{"formula": "Li2In2SiS6", "sg": "Cc, #9", "xc": "r2SCAN+rVV10", "shear modulus [GPa]": 20, "Young's modulus [GPa]": 49}
{"formula": "cubic Na3SbSe4", "sg": "I-43m", "xc": "r2SCAN+rVV10", "shear modulus [GPa]": 6, "Young's modulus [GPa]": 18}
{"formula": "pabstite (BaSnSi3O9)", "xc": "r²SCAN", "shear modulus [GPa]": 55, "Young's modulus [GPa]": 143}
{"formula": "CaGd2Te4", "sg": "P2/m, #10", "xc": "r²SCAN", "shear modulus [GPa]": 22, "Young's modulus [GPa]": 55}